Formula & Space group & System & Theory & Result \\
\hline
Ca$_2$Rh$_4$InGa$_3$ & No. 115 & - & r2SCAN meta-GGA & electrons per atom (filled shells, Ga 4s) 1.2; band centre from the Fermi level (filled shells, Ga 4s) -6.72 eV; electrons per atom (filled shells, Ga 4p) 2.2; band centre from the Fermi level (filled shells, Ga 4p) -2.88 eV \\
BaSrCeZrO6 & P-1 & - & HSE06 hybrid DFT & theoretical least direct gap 4.29 eV; theoretical band gap with spin-orbit coupling 4.19 eV \\
Y$_4$Pt$_3$Sn & No. 25 & - & r2SCAN meta-GGA & resistivity times mean free path along worst axis 59.5 ×10⁻¹⁶ Ω m² \\
Mg14ZnSb & Amm2 & 121Sb Mössbauer spectrum & r2SCAN meta-GGA & isomer shift against InSb (Sb) -1.07 mm/s; quadrupole coupling (Sb) -1.39 mm/s; field gradient Vzz (Sb) 3.16 ×10²¹ V/m²; field gradient's asymmetry (Sb) 0.49 \\
NaNdP$_4$O$_{12}$ & No. 14 & - & r2SCAN meta-GGA & mean electron mass 0.68 m_e \\
SrPd9Al2 & I41/amd & - & r2SCAN meta-GGA & nearest neighbours (Pd–Al) 2.57 Å; nearest neighbours (Sr–Pd) 3.29 Å \\
Y2RhIn8 & P4/mmm & - & r2SCAN meta-GGA & permittivity at 633 nm (ε1) -5.3; permittivity at 633 nm (ε2) 28 \\
BaZrBr$_6$ & No. 12 & - & r2SCAN+rVV10 & electrons per atom (filled shells, Ba 5p) 6.0; band centre from the valence band top (filled shells, Ba 5p) -11.91 eV; electrons per atom (filled shells, Zr 4d) 2.5; electrons per atom (filled shells, Br 4p) 5.5; band centre from the valence band top (filled shells, Br 4p) -1.56 eV \\